DFT results

Formula & Symmetry & Functional & Remark & E_form [eV/atom] \\
\hline
AgMoZr6 & C2/m, No. 12 & DFT-LDA & doubtful: it includes the strain energy of another functional's geometry & -0.02 \\
SrAgCu2Sb2 & P-3m1 & WC & doubtful: it includes the strain energy of another functional's geometry & -0.30 \\
ScGaAl8N10 & C2/m & r2SCAN meta-GGA & - & -1.41 \\
Sc4CSe3 & I4/mmm & r2SCAN meta-GGA & - & -1.55 \\
La2MgSr8Ba & Imm2, No. 44 & SevenNet-l3i5 (machine-learned potential) & - & 0.10 \\
Cu2AlTeSe2 & Cmc21 & WC & doubtful: it includes the strain energy of another functional's geometry & -0.26 \\
Ag3IrY4 & P4/mmm, No. 123 & r2SCAN meta-GGA & - & -0.49 \\
RbNaCuAs & P21/m & AM05 & doubtful: it includes the strain energy of another functional's geometry & -0.26 \\
Ag3Ga2AlSe6 & I-4 & PET-OMat-S+D3(BJ) (machine-learned potential) & - & -0.45 \\
V2Fe5Pt & C222 & SCAN+rVV10 & doubtful: it includes the strain energy of another functional's geometry & -0.21 \\
ordered Cs0.5Rb0.5LaO2 & P-6m2, No. 187 & SevenNet-l3i5 (machine-learned potential) & - & -2.61 \\
Ni2La2O5 & P4_2/m, No. 84 & r²SCAN+rVV10 & - & -2.58 \\
Zr3Hf2N4 & P-3m1, No. 164 & SevenNet-l3i5 (machine-learned potential) & - & -1.62 \\
CrPt12Pd3 & P4/mmm & HSE06 hybrid DFT & doubtful & -0.14 \\
YNiIn2 & Cmcm & optB86b-vdW & doubtful: it includes the strain energy of another functional's geometry & -0.48 \\
Al3V2 & C2/m, No. 12 & r2SCAN meta-GGA & - & -0.28 \\